Relaxed structures from a DFT study of atomic N adsorbed on Ir(111) precovered with 2.9 PF3 per nm²

They can include metastable forms and reference structures, such as a clean host or a free molecule. Learned potentials proposed many of the starting structures, and made any amorphous part.

A slab (F9Ir96NP3), relaxed in rev-vdW-DF2 with the first 64 atoms held:
109
Lattice="10.9144 0 0 -5.4572 9.4522 0 0 0 27.5" pbc="T T F"
Ir 1.364 0.788 6
Ir 4.093 0.788 6
Ir 6.822 0.788 6
Ir 9.55 0.788 6
Ir 0 3.151 6
Ir 2.729 3.151 6
Ir 5.457 3.151 6
Ir 8.186 3.151 6
Ir -1.364 5.514 6
Ir 1.364 5.514 6
Ir 4.093 5.514 6
Ir 6.822 5.514 6
Ir -2.729 7.877 6
Ir 0 7.877 6
Ir 2.729 7.877 6
Ir 5.457 7.877 6
Ir 0 0 8.228
Ir 2.729 0 8.228
Ir 5.457 0 8.228
Ir 8.186 0 8.228
Ir -1.364 2.363 8.228
Ir 1.364 2.363 8.228
Ir 4.093 2.363 8.228
Ir 6.822 2.363 8.228
Ir -2.729 4.726 8.228
Ir 0 4.726 8.228
Ir 2.729 4.726 8.228
Ir 5.457 4.726 8.228
Ir -4.093 7.089 8.228
Ir -1.364 7.089 8.228
Ir 1.364 7.089 8.228
Ir 4.093 7.089 8.228
Ir 0 1.575 10.456
Ir 2.729 1.575 10.456
Ir 5.457 1.575 10.456
Ir 8.186 1.575 10.456
Ir -1.364 3.938 10.456
Ir 1.364 3.938 10.456
Ir 4.093 3.938 10.456
Ir 6.822 3.938 10.456
Ir -2.729 6.301 10.456
Ir 0 6.301 10.456
Ir 2.729 6.301 10.456
Ir 5.457 6.301 10.456
Ir -4.093 8.665 10.456
Ir -1.364 8.665 10.456
Ir 1.364 8.665 10.456
Ir 4.093 8.665 10.456
Ir 1.364 0.788 12.684
Ir 4.093 0.788 12.684
Ir 6.822 0.788 12.684
Ir 9.55 0.788 12.684
Ir 0 3.151 12.684
Ir 2.729 3.151 12.684
Ir 5.457 3.151 12.684
Ir 8.186 3.151 12.684
Ir -1.364 5.514 12.684
Ir 1.364 5.514 12.684
Ir 4.093 5.514 12.684
Ir 6.822 5.514 12.684
Ir -2.729 7.877 12.684
Ir 0 7.877 12.684
Ir 2.729 7.877 12.684
Ir 5.457 7.877 12.684
Ir 0.003 0.002 14.892
Ir 2.735 0.014 14.903
Ir 5.46 0.005 14.889
Ir 8.19 0.007 14.904
Ir 1.38 2.36 14.905
Ir 4.089 2.36 14.909
Ir 6.844 2.363 14.918
Ir 9.542 2.361 14.915
Ir 0 4.719 14.904
Ir 2.733 4.734 14.914
Ir 5.464 4.722 14.902
Ir 8.188 4.717 14.854
Ir -4.089 7.082 14.899
Ir -1.361 7.079 14.907
Ir 1.384 7.088 14.897
Ir 4.079 7.085 14.899
Ir 0.019 1.56 17.073
Ir 5.474 1.564 17.068
Ir -1.293 3.904 17.14
Ir 1.357 3.934 17.069
Ir 4.125 3.926 17.067
Ir 6.777 3.914 17.14
Ir 0.032 6.313 17.061
Ir 5.446 6.317 17.061
Ir -2.72 6.358 17.143
Ir -4.087 8.645 17.067
Ir -1.347 8.639 17.072
Ir 1.343 8.656 17.062
Ir 4.13 8.652 17.06
Ir 8.2 1.508 17.319
Ir 2.742 1.562 17.3
Ir 2.741 6.29 17.302
N -2.708 4.725 18.205
P 8.183 1.42 19.475
P 2.739 1.526 19.456
P 2.78 6.292 19.458
F 2.448 0.175 20.2
F 7.349 0.288 20.18
F 9.537 1.211 20.243
F 4.045 1.93 20.23
F 1.722 2.433 20.238
F 3.288 5.012 20.215
F 3.664 7.351 20.211
F 7.639 2.634 20.302
F 1.443 6.505 20.253

A slab (F9Ir96NP3), relaxed in rev-vdW-DF2 with the first 64 atoms held:
109
Lattice="10.9144 0 0 -5.4572 9.4522 0 0 0 27.5" pbc="T T F"
Ir 1.364 0.788 6
Ir 4.093 0.788 6
Ir 6.822 0.788 6
Ir 9.55 0.788 6
Ir 0 3.151 6
Ir 2.729 3.151 6
Ir 5.457 3.151 6
Ir 8.186 3.151 6
Ir -1.364 5.514 6
Ir 1.364 5.514 6
Ir 4.093 5.514 6
Ir 6.822 5.514 6
Ir -2.729 7.877 6
Ir 0 7.877 6
Ir 2.729 7.877 6
Ir 5.457 7.877 6
Ir 0 0 8.228
Ir 2.729 0 8.228
Ir 5.457 0 8.228
Ir 8.186 0 8.228
Ir -1.364 2.363 8.228
Ir 1.364 2.363 8.228
Ir 4.093 2.363 8.228
Ir 6.822 2.363 8.228
Ir -2.729 4.726 8.228
Ir 0 4.726 8.228
Ir 2.729 4.726 8.228
Ir 5.457 4.726 8.228
Ir -4.093 7.089 8.228
Ir -1.364 7.089 8.228
Ir 1.364 7.089 8.228
Ir 4.093 7.089 8.228
Ir 0 1.575 10.456
Ir 2.729 1.575 10.456
Ir 5.457 1.575 10.456
Ir 8.186 1.575 10.456
Ir -1.364 3.938 10.456
Ir 1.364 3.938 10.456
Ir 4.093 3.938 10.456
Ir 6.822 3.938 10.456
Ir -2.729 6.301 10.456
Ir 0 6.301 10.456
Ir 2.729 6.301 10.456
Ir 5.457 6.301 10.456
Ir -4.093 8.665 10.456
Ir -1.364 8.665 10.456
Ir 1.364 8.665 10.456
Ir 4.093 8.665 10.456
Ir 1.364 0.788 12.684
Ir 4.093 0.788 12.684
Ir 6.822 0.788 12.684
Ir 9.55 0.788 12.684
Ir 0 3.151 12.684
Ir 2.729 3.151 12.684
Ir 5.457 3.151 12.684
Ir 8.186 3.151 12.684
Ir -1.364 5.514 12.684
Ir 1.364 5.514 12.684
Ir 4.093 5.514 12.684
Ir 6.822 5.514 12.684
Ir -2.729 7.877 12.684
Ir 0 7.877 12.684
Ir 2.729 7.877 12.684
Ir 5.457 7.877 12.684
Ir 8.184 0.007 14.908
Ir 1.37 2.363 14.892
Ir 4.104 2.36 14.891
Ir 6.845 2.361 14.92
Ir 9.537 2.363 14.91
Ir -2.724 4.725 14.855
Ir -0.005 4.732 14.904
Ir 2.732 4.742 14.909
Ir 5.467 4.729 14.898
Ir -4.085 7.081 14.895
Ir -1.357 7.09 14.927
Ir 1.378 7.091 14.901
Ir 4.079 7.086 14.899
Ir -2.712 9.44 14.899
Ir -0.002 9.443 14.91
Ir 5.457 9.449 14.898
Ir 0.038 1.565 17.074
Ir 2.73 1.588 17.066
Ir 5.449 1.586 17.068
Ir -1.292 3.908 17.136
Ir 1.365 3.912 17.066
Ir 4.117 3.91 17.071
Ir 6.77 3.914 17.147
Ir -2.737 6.336 17.135
Ir 0.049 6.296 17.065
Ir 5.445 6.315 17.056
Ir -4.097 8.657 17.07
Ir 1.371 8.653 17.063
Ir 4.13 8.652 17.063
Ir 8.203 1.517 17.306
Ir 2.745 6.284 17.305
Ir -1.362 8.661 17.301
N -2.706 4.71 18.214
P 8.26 1.509 19.466
P 2.778 6.208 19.461
P -1.415 8.682 19.46
F 8.184 0.139 20.232
F 9.515 2.098 20.203
F 2.776 4.81 20.177
F 3.985 6.85 20.233
F -1.342 7.322 20.238
F -2.663 9.29 20.194
F 5.159 0.003 20.252
F 7.15 2.275 20.266
F 1.608 6.869 20.274

A slab (F9Ir96NP3), relaxed in rev-vdW-DF2 with the first 64 atoms held:
109
Lattice="10.9144 0 0 -5.4572 9.4522 0 0 0 27.5" pbc="T T F"
Ir 1.364 0.788 6
Ir 4.093 0.788 6
Ir 6.822 0.788 6
Ir 9.55 0.788 6
Ir 0 3.151 6
Ir 2.729 3.151 6
Ir 5.457 3.151 6
Ir 8.186 3.151 6
Ir -1.364 5.514 6
Ir 1.364 5.514 6
Ir 4.093 5.514 6
Ir 6.822 5.514 6
Ir -2.729 7.877 6
Ir 0 7.877 6
Ir 2.729 7.877 6
Ir 5.457 7.877 6
Ir 0 0 8.228
Ir 2.729 0 8.228
Ir 5.457 0 8.228
Ir 8.186 0 8.228
Ir -1.364 2.363 8.228
Ir 1.364 2.363 8.228
Ir 4.093 2.363 8.228
Ir 6.822 2.363 8.228
Ir -2.729 4.726 8.228
Ir 0 4.726 8.228
Ir 2.729 4.726 8.228
Ir 5.457 4.726 8.228
Ir -4.093 7.089 8.228
Ir -1.364 7.089 8.228
Ir 1.364 7.089 8.228
Ir 4.093 7.089 8.228
Ir 0 1.575 10.456
Ir 2.729 1.575 10.456
Ir 5.457 1.575 10.456
Ir 8.186 1.575 10.456
Ir -1.364 3.938 10.456
Ir 1.364 3.938 10.456
Ir 4.093 3.938 10.456
Ir 6.822 3.938 10.456
Ir -2.729 6.301 10.456
Ir 0 6.301 10.456
Ir 2.729 6.301 10.456
Ir 5.457 6.301 10.456
Ir -4.093 8.665 10.456
Ir -1.364 8.665 10.456
Ir 1.364 8.665 10.456
Ir 4.093 8.665 10.456
Ir 1.364 0.788 12.684
Ir 4.093 0.788 12.684
Ir 6.822 0.788 12.684
Ir 9.55 0.788 12.684
Ir 0 3.151 12.684
Ir 2.729 3.151 12.684
Ir 5.457 3.151 12.684
Ir 8.186 3.151 12.684
Ir -1.364 5.514 12.684
Ir 1.364 5.514 12.684
Ir 4.093 5.514 12.684
Ir 6.822 5.514 12.684
Ir -2.729 7.877 12.684
Ir 0 7.877 12.684
Ir 2.729 7.877 12.684
Ir 5.457 7.877 12.684
Ir 5.455 0.011 14.896
Ir 8.195 0.014 14.901
Ir 1.372 2.357 14.885
Ir 4.102 2.371 14.908
Ir 6.843 2.37 14.918
Ir 9.541 2.357 14.918
Ir -0.004 4.72 14.904
Ir 2.745 4.713 14.906
Ir 5.463 4.718 14.925
Ir 8.183 4.72 14.853
Ir -4.089 7.088 14.924
Ir -1.373 7.073 14.902
Ir 1.372 7.09 14.884
Ir 4.103 7.088 14.884
Ir -5.446 9.449 14.908
Ir -2.732 9.444 14.903
Ir 0.032 1.584 17.073
Ir 2.736 1.566 17.063
Ir 5.461 1.552 17.069
Ir -1.282 3.908 17.136
Ir 1.363 3.927 17.073
Ir 6.804 3.914 17.136
Ir -2.701 6.336 17.144
Ir 0.059 6.319 17.072
Ir 2.725 6.316 17.063
Ir 5.408 6.324 17.062
Ir -1.334 8.648 17.068
Ir 1.356 8.644 17.062
Ir 4.097 8.633 17.063
Ir 8.202 1.51 17.314
Ir 4.098 3.93 17.306
Ir -4.078 8.662 17.313
N -2.696 4.714 18.219
P 8.186 1.415 19.47
P 4.038 3.931 19.464
P -4.063 8.681 19.469
F 8.638 0.087 20.181
F 0.807 0.471 20.233
F 6.828 1.62 20.236
F 3.743 2.587 20.222
F 2.994 4.839 20.205
F 6.081 7.554 20.245
F -2.693 8.583 20.228
F 9.064 2.419 20.293
F 5.317 4.367 20.262

A slab (F9Ir96NP3), relaxed in rev-vdW-DF2 with the first 64 atoms held:
109
Lattice="10.9144 0 0 -5.4572 9.4522 0 0 0 27.5" pbc="T T F"
Ir 1.364 0.788 6
Ir 4.093 0.788 6
Ir 6.822 0.788 6
Ir 9.55 0.788 6
Ir 0 3.151 6
Ir 2.729 3.151 6
Ir 5.457 3.151 6
Ir 8.186 3.151 6
Ir -1.364 5.514 6
Ir 1.364 5.514 6
Ir 4.093 5.514 6
Ir 6.822 5.514 6
Ir -2.729 7.877 6
Ir 0 7.877 6
Ir 2.729 7.877 6
Ir 5.457 7.877 6
Ir 0 0 8.228
Ir 2.729 0 8.228
Ir 5.457 0 8.228
Ir 8.186 0 8.228
Ir -1.364 2.363 8.228
Ir 1.364 2.363 8.228
Ir 4.093 2.363 8.228
Ir 6.822 2.363 8.228
Ir -2.729 4.726 8.228
Ir 0 4.726 8.228
Ir 2.729 4.726 8.228
Ir 5.457 4.726 8.228
Ir -4.093 7.089 8.228
Ir -1.364 7.089 8.228
Ir 1.364 7.089 8.228
Ir 4.093 7.089 8.228
Ir 0 1.575 10.456
Ir 2.729 1.575 10.456
Ir 5.457 1.575 10.456
Ir 8.186 1.575 10.456
Ir -1.364 3.938 10.456
Ir 1.364 3.938 10.456
Ir 4.093 3.938 10.456
Ir 6.822 3.938 10.456
Ir -2.729 6.301 10.456
Ir 0 6.301 10.456
Ir 2.729 6.301 10.456
Ir 5.457 6.301 10.456
Ir -4.093 8.665 10.456
Ir -1.364 8.665 10.456
Ir 1.364 8.665 10.456
Ir 4.093 8.665 10.456
Ir 1.364 0.788 12.684
Ir 4.093 0.788 12.684
Ir 6.822 0.788 12.684
Ir 9.55 0.788 12.684
Ir 0 3.151 12.684
Ir 2.729 3.151 12.684
Ir 5.457 3.151 12.684
Ir 8.186 3.151 12.684
Ir -1.364 5.514 12.684
Ir 1.364 5.514 12.684
Ir 4.093 5.514 12.684
Ir 6.822 5.514 12.684
Ir -2.729 7.877 12.684
Ir 0 7.877 12.684
Ir 2.729 7.877 12.684
Ir 5.457 7.877 12.684
Ir -1.36 2.363 14.875
Ir 1.368 2.373 14.91
Ir 4.098 2.369 14.88
Ir 6.826 2.376 14.908
Ir -2.722 4.724 14.929
Ir 0.007 4.724 14.922
Ir 2.728 4.721 14.907
Ir 5.469 4.725 14.908
Ir -4.083 7.087 14.896
Ir -1.363 7.083 14.858
Ir 1.362 7.082 14.896
Ir 4.096 7.095 14.921
Ir -2.729 9.446 14.903
Ir 0.006 9.442 14.907
Ir 2.742 9.447 14.897
Ir 5.446 9.447 14.898
Ir 0.003 1.565 17.064
Ir 2.761 1.56 17.073
Ir 5.451 1.561 17.069
Ir 8.198 1.568 17.062
Ir -1.344 3.869 17.067
Ir 4.111 3.925 17.066
Ir -2.763 6.29 17.148
Ir 0.058 6.283 17.143
Ir 2.727 6.294 17.071
Ir 5.478 6.295 17.071
Ir -4.103 8.687 17.059
Ir 1.398 8.682 17.064
Ir -1.355 8.728 17.156
Ir 1.382 3.925 17.316
Ir 6.836 3.931 17.31
Ir 4.103 8.653 17.307
N -1.342 7.089 18.224
P 1.414 3.861 19.472
P 6.827 3.912 19.466
P 4.109 8.659 19.462
F 8.913 0.412 20.231
F 0.88 2.579 20.209
F 6.18 2.7 20.225
F 8.199 3.949 20.23
F 2.788 3.995 20.223
F 6.107 5.074 20.24
F 3.393 7.489 20.23
F 5.48 8.622 20.225
F 0.61 4.936 20.281

A slab (F9Ir96P3), relaxed in rev-vdW-DF2 with the first 64 atoms held:
108
Lattice="10.9144 0 0 -5.4572 9.4522 0 0 0 27.5" pbc="T T F"
Ir 1.364 0.788 6
Ir 4.093 0.788 6
Ir 6.822 0.788 6
Ir 9.55 0.788 6
Ir 0 3.151 6
Ir 2.729 3.151 6
Ir 5.457 3.151 6
Ir 8.186 3.151 6
Ir -1.364 5.514 6
Ir 1.364 5.514 6
Ir 4.093 5.514 6
Ir 6.822 5.514 6
Ir -2.729 7.877 6
Ir 0 7.877 6
Ir 2.729 7.877 6
Ir 5.457 7.877 6
Ir 0 0 8.228
Ir 2.729 0 8.228
Ir 5.457 0 8.228
Ir 8.186 0 8.228
Ir -1.364 2.363 8.228
Ir 1.364 2.363 8.228
Ir 4.093 2.363 8.228
Ir 6.822 2.363 8.228
Ir -2.729 4.726 8.228
Ir 0 4.726 8.228
Ir 2.729 4.726 8.228
Ir 5.457 4.726 8.228
Ir -4.093 7.089 8.228
Ir -1.364 7.089 8.228
Ir 1.364 7.089 8.228
Ir 4.093 7.089 8.228
Ir 0 1.575 10.456
Ir 2.729 1.575 10.456
Ir 5.457 1.575 10.456
Ir 8.186 1.575 10.456
Ir -1.364 3.938 10.456
Ir 1.364 3.938 10.456
Ir 4.093 3.938 10.456
Ir 6.822 3.938 10.456
Ir -2.729 6.301 10.456
Ir 0 6.301 10.456
Ir 2.729 6.301 10.456
Ir 5.457 6.301 10.456
Ir -4.093 8.665 10.456
Ir -1.364 8.665 10.456
Ir 1.364 8.665 10.456
Ir 4.093 8.665 10.456
Ir 1.364 0.788 12.684
Ir 4.093 0.788 12.684
Ir 6.822 0.788 12.684
Ir 9.55 0.788 12.684
Ir 0 3.151 12.684
Ir 2.729 3.151 12.684
Ir 5.457 3.151 12.684
Ir 8.186 3.151 12.684
Ir -1.364 5.514 12.684
Ir 1.364 5.514 12.684
Ir 4.093 5.514 12.684
Ir 6.822 5.514 12.684
Ir -2.729 7.877 12.684
Ir 0 7.877 12.684
Ir 2.729 7.877 12.684
Ir 5.457 7.877 12.684
Ir 2.724 0.004 14.899
Ir 5.471 0.004 14.896
Ir -1.358 2.36 14.886
Ir 1.367 2.372 14.913
Ir 4.098 2.369 14.887
Ir 6.83 2.375 14.914
Ir 0.011 4.715 14.912
Ir 2.727 4.721 14.916
Ir 5.467 4.721 14.915
Ir 8.181 4.715 14.914
Ir -1.361 7.076 14.897
Ir 1.378 7.082 14.888
Ir 4.097 7.094 14.916
Ir 6.819 7.083 14.887
Ir 2.743 9.449 14.912
Ir 5.45 9.447 14.912
Ir 2.756 1.547 17.073
Ir 0.003 1.571 17.071
Ir 5.451 1.554 17.069
Ir 8.203 1.572 17.069
Ir -1.345 3.926 17.069
Ir 4.111 3.922 17.068
Ir -2.714 6.318 17.074
Ir 0.002 6.317 17.068
Ir 2.725 6.301 17.068
Ir 5.478 6.3 17.068
Ir -4.053 8.656 17.069
Ir -1.348 8.656 17.075
Ir 1.354 8.655 17.073
Ir 1.38 3.93 17.303
Ir 6.838 3.932 17.303
Ir 4.106 8.657 17.303
P 1.387 3.928 19.457
P 6.837 3.934 19.457
P 4.106 8.655 19.457
F 8.856 0.377 20.227
F 0.733 2.722 20.225
F 6.173 2.739 20.227
F 2.761 3.957 20.22
F 8.21 3.958 20.223
F 0.678 5.095 20.231
F 6.135 5.112 20.225
F 3.442 7.455 20.224
F 5.475 8.68 20.226
